Calculations on an O atom (bonded to 2 In, 1 Ga and 1 Zn; 3.57 Å from the defect) at an O vacancy with one H 3.2 Å away (charge -1; as H on metal; the missing O was bonded to 3 In and 1 Ga; the metals nearest to the vacant site are Zn at 1.4 Å, In at 1.8 Å, In at 2.3 Å, Ga at 3.0 Å and Ga at 3.5 Å) in InGaZnO4 in a low-density amorphous state at 5.53 g/cm³ with DFT-r2SCAN (remark: not checked against measurements; a learned potential made the glass; metals trap two of the electrons, and in HSE06 such forms are almost never as stable as charge +1; includes a lasting rearrangement of the glass; without the cell's charged background, about 0.2 eV higher per unit of positive charge; with the core hole its sign may differ) yield an O 1s binding energy shift without final-state effects, relative to the O average in the defect-free film of 0.29 eV and an initial-state ΔBE(O 1s) vs. the same atom without the defect of -0.04 eV.